Calculated properties

Task: estimate the RPA+ on r²SCAN's orbitals result for potassium diffusing interstitially in zinc-blende BN (q=+1) (remark: The program warned of close_contact; this method missed its lab check).
Answer: 3D migration barrier 1.52 eV